Simulation summary

| Compound | Case | Theory | Remark | Result |
|---|---|---|---|---|
| surface-fluorinated monoclinic HfO2(-111) (F areal density 18.3 nm⁻²) | one impact of a neutral 5 eV F atom, incident along the normal, aimed at a point 0.1 Å from the highest Hf atom, on a line that passes 0.54 Å from F 1.8 Å above the top and 0.10 Å from Hf at the top, slab at 0 K | PBEsol on r2SCAN geometries | not checked against measurements; one trajectory, not a mean | lasting energy change (of the relaxed slab holding the F and whatever left it, at rest, over the untouched slab and the free projectile) -1.30 eV |
| amorphous oxide with a metal composition of In:Ga:Zn = 1:3:6 | Zn atom (bonded to 5 O; 3.32 Å from the defect) at an O vacancy holding one H (charge -1; as H on metal; the missing O was bonded to 1 In, 1 Ga and 2 Zn; nearest metals Zn at 1.9 Å, Zn at 2.0 Å, Ga at 2.0 Å, In at 2.2 Å and Zn at 2.8 Å) | LAK on r2SCAN geometries | such values missed their lab check; a learned potential made the glass; it may ionize in a larger cell; metals trap two of the electrons, and in HSE06 such forms are almost never as stable as charge +1 | quadrupole coupling C_Q of ⁶⁷Zn 13.1 MHz |
| amorphous oxide with a metal composition of In:Ga:Zn = 4:1:1 | H atom (neighbours In at 1.78 Å (which has 4 O), In at 1.93 Å (4 O); nearest O at 2.32 and 2.37 Å; H at 2.16 Å) at an O vacancy holding two H (charge 0; as two H on metals; the missing O was bonded to 3 In; nearest metals In at 2.1 Å, In at 2.2 Å, In at 2.2 Å, In at 3.0 Å and In at 3.4 Å) | LAK on r2SCAN geometries | such values missed their lab check, which had only other elements; a learned potential made the glass | quadrupole coupling C_Q of ²H 0.080 MHz; field-gradient asymmetry η 0.12 |
| the aqueous cleavage of the Si-C bond of SiF3-C2H5 (a cluster model of a low-k film, as made or after a plasma) by F⁻ | 3 further explicit waters, etchant at 1 mol/L, associative path | ωB97M-V/C-PCM//B3LYP-D4 | this method missed its lab check; the change with temperature is unreliable | log10 of the Eyring rate per bond in s⁻¹ (80 °C, 1 mol/L of etchant) -6.3 |